{"compound": "2H-MoS2", "system": "carbon-vacancy pair (CS–VS), 2H polytype, at the measured lattice, charge 0, atom: Mo with 1 C at 1.96 Å and 4 S at 2.38 Å, 2.0 Å from the defect", "method": "r²SCAN ΔSCF", "remark": "such values missed their lab check, which had only other elements", "Mo 3d core-level binding energy shift from the defect-free crystal [eV]": -0.19, "initial-state term of ΔEB(Mo 3d) (defective minus perfect crystal) [eV]": -0.14, "final-state term of the Mo 3d CLS (referenced to the defect-free bulk) [eV]": -0.05}